Simulation summary

crystal  case  method  remark  result
Si–Si bond rupture in aqueous medium with HF as the etching species (silicon represented by the cluster Si(OH)3–SiH3)  3 further explicit waters, etchant at 1 mol/L, associative path  ωB97M-V/C-PCM//B3LYP-D4  this method missed its lab check  Gibbs energy barrier at 25 °C (largest rise from the reactants or any minimum reached first) 79.7 kJ/mol; log10 of the Eyring rate per bond in s⁻¹ (25 °C, 1 mol/L of etchant) -1.2
the aqueous cleavage of the Si-O bond of SiF3-OSO2OH (a cluster model of SiO2 in sulfuric acid) by OH⁻  3 further explicit waters, etchant at 1 mol/L, associative path  ωB97M-V/C-PCM//B3LYP-D4  this method missed its lab check  Gibbs energy barrier at 25 °C (largest rise from the reactants or any minimum reached first) 21.3 kJ/mol; log10 of the Eyring rate per bond in s⁻¹ (25 °C, 1 mol/L of etchant) 9.1
hydrolytic cleavage of the silicon–nitrogen bond of the SiBN model compound Si(NH2)3-NHBH2 by H3O⁺ in aqueous acid  3 further explicit waters, etchant at 1 mol/L, associative path  ωB97M-V/C-PCM//B3LYP-D4  this method missed its lab check; probably overstates the barrier, as another protonated group would leave first; ωB97M-V's Si-N barriers are far below those from measured etch rates  Gibbs energy barrier at 25 °C (largest rise from the reactants or any minimum reached first) 138.2 kJ/mol; log10 of the Eyring rate per bond in s⁻¹ (25 °C, 1 mol/L of etchant) -11.4
Si(OSiH3)F2–OSiH3 + H2O (aqueous Si–O cleavage, SiO2 cluster model)  3 further explicit waters, in pure water, an alternative to the lowest path found, associative path  ωB97M-V/C-PCM//B3LYP-D4  this method missed its lab check  Gibbs energy barrier at 25 °C (largest rise from the reactants or any minimum reached first) 57.0 kJ/mol
aqueous oxidation of the Si-H bond of Si-H on the dimer of a nine-atom cage cut from Si(100) and capped with H (a cluster model of silicon) by HO2⁻  3 further explicit waters, etchant at 1 mol/L, multistep oxidation  ωB97M-V/C-PCM//B3LYP-D4  this method missed its lab check; probably too high, as this functional overestimates saddles with a long O-O bond  Gibbs energy barrier at 25 °C (largest rise from the reactants or any minimum reached first) 85.4 kJ/mol; log10 of the Eyring rate per bond in s⁻¹ (25 °C, 1 mol/L of etchant) -2.2
aqueous-phase Si–Si bond scission by water (aided by NH3) in the SiH(SiH3)2-SiH3 cluster model of Si  3 further explicit waters, etchant at 1 mol/L, associative path  ωB97M-V/C-PCM//B3LYP-D4  this method missed its lab check  Gibbs energy barrier at 25 °C (largest rise from the reactants or any minimum reached first) 105.8 kJ/mol; log10 of the Eyring rate per bond in s⁻¹ (25 °C, 1 mol/L of etchant) -5.7
aqueous-phase hydrolysis of the Si-C linkage by H3O⁺ in the Si(OH)3-CH3 cluster representing a low-κ organosilicate dielectric  3 further explicit waters, etchant at 1 mol/L, dissociative path  ωB97M-V/C-PCM//B3LYP-D4  this method missed its lab check; probably too high, as the hydronium must stay beside the bond  Gibbs energy barrier at 25 °C (largest rise from the reactants or any minimum reached first) 173.4 kJ/mol; log10 of the Eyring rate per bond in s⁻¹ (25 °C, 1 mol/L of etchant) -17.6
Ge–Si oxidation by HO2⁻(aq) in SiGe modeled as the Ge(SiH3)(OH)2-SiH3 cluster  no further explicit waters, etchant at 1 mol/L, multistep oxidation  ωB97M-V/C-PCM//B3LYP-D4  this method missed its lab check; with so few waters the separated reactants lie too high, so the etchant seems too reactive; ωB97M-V's barriers for Ge and SiGe are far above those from measured etch rates  Gibbs energy barrier at 25 °C (largest rise from the reactants or any minimum reached first) 41.8 kJ/mol; log10 of the Eyring rate per bond in s⁻¹ (25 °C, 1 mol/L of etchant) 5.5
the aqueous oxidation of the Ge-Si bond of Ge(SiH3)(OH)2-SiH3 (a cluster model of SiGe) by H2O2 with HCl  3 further explicit waters, etchant at 1 mol/L, its parts already together, multistep oxidation  ωB97M-V/SMD//B3LYP-D4  this method missed its lab check; ωB97M-V's barriers for Ge and SiGe are far above those from measured etch rates  Gibbs energy barrier at 25 °C (largest rise from the reactants or any minimum reached first) 80.5 kJ/mol; log10 of the Eyring rate per bond in s⁻¹ (25 °C, 1 mol/L of preassociated etchant) -1.3
aqueous-phase scission of the germanium–silicon bond in GeF3-SiH3 (a molecular model for SiGe) by HF  3 further explicit waters, etchant at 1 mol/L, associative path  LC-ωPBE-D3(BJ)/SMD//B3LYP-D4  this method missed its lab check; ωB97M-V's barriers for Ge and SiGe are far above those from measured etch rates  Gibbs energy barrier at 25 °C (largest rise from the reactants or any minimum reached first) 184.0 kJ/mol; log10 of the Eyring rate per bond in s⁻¹ (25 °C, 1 mol/L of etchant) -19.4
Si-H cleavage by HF2⁻(aq) in Si(SiH3)(OH)2-H (cluster model for Si)  3 further explicit waters, etchant at 1 mol/L, associative path  ωB97M-V/SMD//B3LYP-D4  this method missed its lab check  Gibbs energy barrier at 25 °C (largest rise from the reactants or any minimum reached first) 49.1 kJ/mol; log10 of the Eyring rate per bond in s⁻¹ (25 °C, 1 mol/L of etchant) 4.2; log10 of the second-order Eyring rate constant per bond in L mol⁻¹ s⁻¹ (25 °C, dilute limit) 4.2
SiH2(GeH3)–GeH3 + H2O (aqueous Si–Ge cleavage, SiGe cluster model)  3 further explicit waters, in pure water, an alternative to the lowest path found, direct path with no adduct  r²SCAN-D4/SMD//B3LYP-D4  this method missed its lab check; rough, as a constrained structure stands in for a saddle; ωB97M-V's barriers for Ge and SiGe are far above those from measured etch rates  Gibbs energy barrier at 25 °C (largest rise from the reactants or any minimum reached first) 117.0 kJ/mol
Si–N bond-breaking step in wet etching of silicon nitride by aqueous H3PO4 (Si(OH)-NH at one corner of a Si4(NH)6 cage cluster, H at the others)  3 further explicit waters, etchant at 1 mol/L, associative path  ωB97M-V/SMD//B3LYP-D4  this method missed its lab check; ωB97M-V's Si-N barriers are far below those from measured etch rates  Gibbs energy barrier at 25 °C (largest rise from the reactants or any minimum reached first) 10.4 kJ/mol; log10 of the Eyring rate per bond in s⁻¹ (25 °C, 1 mol/L of etchant) 11.0
aqueous reaction Si(NH2)2F-NH2 + HF2⁻ (Si–N scission, SiN_x cluster model)  3 further explicit waters, etchant at 1 mol/L, associative path  DLPNO-CCSD(T)/CBS//B3LYP-D4 plus ωB97M-V/SMD solvation  this method missed its lab check; ωB97M-V's Si-N barriers are far below those from measured etch rates  Gibbs energy barrier at 25 °C (largest rise from the reactants or any minimum reached first) 44.7 kJ/mol; log10 of the Eyring rate per bond in s⁻¹ (25 °C, 1 mol/L of etchant) 5.0
scission of the B–O bond in the borosilicate glass model cluster B(OH)2-OSi(OH)3 by aqueous H2PO4⁻  3 further explicit waters, etchant at 1 mol/L, associative path  r²SCAN-D4/SMD//B3LYP-D4  this method missed its lab check  Gibbs energy barrier at 25 °C (largest rise from the reactants or any minimum reached first) 42.1 kJ/mol; log10 of the Eyring rate per bond in s⁻¹ (25 °C, 1 mol/L of etchant) 5.4
aqueous-phase Si–O bond scission in the SiO2 model cluster Si(OH)3-OSi(OH)3 by H2O with the assistance of ethylenediamine (EDA)  3 further explicit waters, etchant at 1 mol/L, an alternative to the lowest path found, associative path  ωB97M-V/SMD//B3LYP-D4  this method missed its lab check  Gibbs energy barrier at 25 °C (largest rise from the reactants or any minimum reached first) 40.2 kJ/mol
Si–C scission (cluster: SiF3-CH3, model for: low-k OSG, etchant: aq. HF2⁻)  2 further explicit waters, etchant at 1 mol/L, associative path  ωB97M-V/C-PCM//B3LYP-D4  this method missed its lab check  Gibbs energy barrier at 25 °C (largest rise from the reactants or any minimum reached first) 120.5 kJ/mol; log10 of the Eyring rate per bond in s⁻¹ (25 °C, 1 mol/L of etchant) -8.3
the aqueous oxidation of the Si-Ge bond of Si(GeH3)(OH)2-GeH3 (a cluster model of SiGe) by HOCl  3 further explicit waters, etchant at 1 mol/L, multistep oxidation  ωB97M-V/SMD//B3LYP-D4  this method missed its lab check; ωB97M-V's barriers for Ge and SiGe are far above those from measured etch rates  Gibbs energy barrier at 25 °C (largest rise from the reactants or any minimum reached first) 86.2 kJ/mol; log10 of the Eyring rate per bond in s⁻¹ (25 °C, 1 mol/L of etchant) -2.3; log10 of the second-order Eyring rate constant per bond in L mol⁻¹ s⁻¹ (25 °C, dilute limit) -2.3
attack of HF2⁻, accompanied by NH4⁺, that cleaves the Si–Ge bond of SiH2(GeH3)-GeH3 (a molecular model of SiGe) in water  3 further explicit waters, etchant at 1 mol/L, its parts already together, an alternative to the lowest path found, associative path  LC-ωPBE-D3(BJ)/SMD//B3LYP-D4  this method missed its lab check; ωB97M-V's barriers for Ge and SiGe are far above those from measured etch rates  Gibbs energy barrier at 25 °C (largest rise from the reactants or any minimum reached first) 104.8 kJ/mol
aqueous reaction SiF3-NHSiH3 + OH⁻ (Si–N scission, SiN_x cluster model)  3 further explicit waters, etchant at 1 mol/L, an alternative to the lowest path found, associative path  DLPNO-CCSD(T)/CBS//B3LYP-D4 plus ωB97M-V/SMD solvation  this method missed its lab check; ωB97M-V's Si-N barriers are far below those from measured etch rates  Gibbs energy barrier at 25 °C (largest rise from the reactants or any minimum reached first) 67.9 kJ/mol
aqueous cleavage of the Si-Si bond of SiH2(OH)-SiH2PH2 (a cluster model of phosphorus-doped silicon) by water  3 further explicit waters, in pure water, an alternative to the lowest path found, associative path  ωB97M-V/C-PCM//B3LYP-D4  this method missed its lab check  Gibbs energy barrier at 25 °C (largest rise from the reactants or any minimum reached first) 111.1 kJ/mol
the aqueous cleavage of the Si-O bond of Si(OH)3-OSO2OH (a cluster model of SiO2 in sulfuric acid) by OH⁻  3 further explicit waters, etchant at 1 mol/L, an alternative to the lowest path found, associative path  LC-ωPBE-D3(BJ)/SMD//B3LYP-D4  this method missed its lab check  Gibbs energy barrier at 25 °C (largest rise from the reactants or any minimum reached first) 46.8 kJ/mol
aqueous-phase Si–Ge bond scission in the SiGe model cluster Si(GeH3)(OH)2-GeH3 by H2O with the assistance of ethylenediamine (EDA)  3 further explicit waters, etchant at 1 mol/L, associative path  r²SCAN-D4/SMD//B3LYP-D4  this method missed its lab check; ωB97M-V's barriers for Ge and SiGe are far above those from measured etch rates  Gibbs energy barrier at 25 °C (largest rise from the reactants or any minimum reached first) 39.0 kJ/mol; log10 of the Eyring rate per bond in s⁻¹ (25 °C, 1 mol/L of etchant) 6.0
aqueous oxidation of the Si-H bond of Si(AsH2)(SiH3)(OH)-H (a cluster model of silicon with arsenic) by HO2⁻  3 further explicit waters, etchant at 1 mol/L, multistep oxidation  ωB97M-V/SMD//B3LYP-D4  this method missed its lab check; probably too high, as this functional overestimates saddles with a long O-O bond  Gibbs energy barrier at 25 °C (largest rise from the reactants or any minimum reached first) 75.5 kJ/mol; log10 of the Eyring rate per bond in s⁻¹ (25 °C, 1 mol/L of etchant) -0.4; log10 of the second-order Eyring rate constant per bond in L mol⁻¹ s⁻¹ (25 °C, dilute limit) 1.6
aqueous cleavage of the B-O bond of B(OH)2-OPO(OH)2 (a cluster model of borophosphosilicate glass) by water (helped by H3PO4)  3 further explicit waters, etchant at 1 mol/L, associative path  ωB97M-V/SMD//B3LYP-D4  this method missed its lab check  Gibbs energy barrier at 25 °C (largest rise from the reactants or any minimum reached first) 31.7 kJ/mol; log10 of the Eyring rate per bond in s⁻¹ (25 °C, 1 mol/L of etchant) 7.2; log10 of the second-order Eyring rate constant per bond in L mol⁻¹ s⁻¹ (25 °C, dilute limit) 9.0
the aqueous cleavage of the Ga-P bond of Ga(OH)2(H2O)-PH2 (a cluster model of GaP) by water  6 further explicit waters, in pure water, hydrolysis  ωB97M-V/SMD//B3LYP-D4  this method missed its lab check; the metal has fewer neighbors than in many solids, so may react far more easily than its film; the metal may hold too few waters; ωB97M-V's barriers on metals are below measured ones  Gibbs energy barrier at 25 °C (largest rise from the reactants or any minimum reached first) 67.7 kJ/mol; log10 of the Eyring rate per bond in s⁻¹ (25 °C, in pure water) 0.9
aqueous cleavage of the Y-O bond of Y(OH)2(H2O)-OSi(OH)3 (a cluster model of a silicate of Y) by acid hydrolysis with H3O⁺  3 further explicit waters, etchant at 1 mol/L, hydrolysis  ωB97M-V/C-PCM//B3LYP-D4  this method missed its lab check; the metal has fewer neighbors than in many solids, so may react far more easily than its film; the metal may hold too few waters; ωB97M-V's barriers on metals are below measured ones; forms with a further bridge, which can be much lower, were left out  Gibbs energy barrier at 25 °C (largest rise from the reactants or any minimum reached first) 45.6 kJ/mol; log10 of the Eyring rate per bond in s⁻¹ (25 °C, 1 mol/L of etchant) 4.8
aqueous cleavage of the Si-N bond of SiCl(OH)2-NHSiH3 (a cluster model of nitride with leftover Cl) by OH⁻  3 further explicit waters, etchant at 1 mol/L, associative path  ωB97M-V/SMD//B3LYP-D4  this method missed its lab check; a lower path may exist; ωB97M-V's Si-N barriers are far below those from measured etch rates  Gibbs energy barrier at 25 °C (largest rise from the reactants or any minimum reached first) 76.3 kJ/mol; log10 of the Eyring rate per bond in s⁻¹ (25 °C, 1 mol/L of etchant) -0.6; log10 of the second-order Eyring rate constant per bond in L mol⁻¹ s⁻¹ (25 °C, dilute limit) 4.8
the aqueous cleavage of the Si-O bond of Si(OSiH3)F2-OSiH3 (a cluster model of SiO2) by NH2OH (by its O)  3 further explicit waters, etchant at 1 mol/L, an alternative to the lowest path found, associative path  ωB97M-V/SMD//B3LYP-D4  this method missed its lab check  Gibbs energy barrier at 25 °C (largest rise from the reactants or any minimum reached first) 51.7 kJ/mol
aqueous-phase Si–N bond cleavage by H2O, assisted by H3PO4, at the Si(OH)2-NH linkage of the ring Si(OH)2NH(SiH2NH)3 (cluster model of silicon nitride)  3 further explicit waters, etchant at 1 mol/L, associative path  PBE0-D3(BJ)/SMD//B3LYP-D4  this method missed its lab check; ωB97M-V's Si-N barriers are far below those from measured etch rates  Gibbs energy barrier at 25 °C (largest rise from the reactants or any minimum reached first) 48.9 kJ/mol; log10 of the Eyring rate per bond in s⁻¹ (25 °C, 1 mol/L of etchant) 4.2
aqueous cleavage of the B-N bond of B(OH)2-NHBH2 (a cluster model of boron nitride) by HF with H3O⁺  3 further explicit waters, etchant at 1 mol/L, its parts already together, an alternative to the lowest path found, associative path  DLPNO-CCSD(T)/CBS//B3LYP-D4 plus ωB97M-V/SMD solvation  this method missed its lab check  Gibbs energy barrier at 25 °C (largest rise from the reactants or any minimum reached first) 67.9 kJ/mol
Si(NH2)3–NHBH2 + H2O (aqueous Si–N cleavage, SiBN cluster model)  3 further explicit waters, in pure water, an alternative to the lowest path found, associative path  PBE0-D3(BJ)/SMD//B3LYP-D4  this method missed its lab check; ωB97M-V's Si-N barriers are far below those from measured etch rates  Gibbs energy barrier at 25 °C (largest rise from the reactants or any minimum reached first) 102.0 kJ/mol